Calculated properties

Li₁₅Mg₆Cu₁₅Sb₄ [P3̄m1, No. 164]; a learned potential, on a structure that the potential relaxed and DFT didn't; MLIP-relaxed volume (no DFT relaxation) 15.90 Å3/atom; energy of formation ΔE_f from a machine-learned interatomic potential at the geometry optimized with that potential rather than DFT -0.322 eV per atom; ΔE_MLIP vs. competing phases (MLIP-relaxed, not DFT-relaxed) 24 meV/atom
LiCo3MoO5 [C2/c]; r2SCAN+U; ρ 6.08 g/cc; decomposition energy ΔE_d (compound minus competing phases) 35 meV/atom
IrAsTe [Pmn2₁, No. 31], temperature: 300; DFT-r2SCAN; relative weight of four-phonon processes in the scattering of heat-conducting phonons at 300 K (r2SCAN Boltzmann transport) 3 %; phonon mean free path at 50% cumulative lattice thermal conductivity at 300 K (BTE, r2SCAN) 116.5 nm
LiGaSi2N4 [I-4]; DFT-HSE06; theoretical band-gap energy 4.58 eV
PbZrSe₃ [Pnma, No. 62]; DFT-r2SCAN; magnetic moment per atom 0.00 Bohr magnetons per atom
marcasite-type FeSe2 [Pnnm]; r2SCAN, of the electrons alone; refractive index 4.253; birefringence magnitude 0.557
BaYTe₂ [P6₃/mmc, No. 194], wavelength: 633, thickness: 200; DFT-PBEsol; minimum principal-axis plasma energy ħω_p,min 3.30 eV; spectral reflectance at 633 nm 16 %; negative of the ratio of the real to the imaginary part of the permittivity at 633 nm 0.00; perceptual lightness L* 53; a* -3; CIE b* -13
Ho₆WO₁₂ [R3̄, No. 148]; DFT-HSE06 (remark: 4f levels left out); theoretical band-gap energy 4.44 eV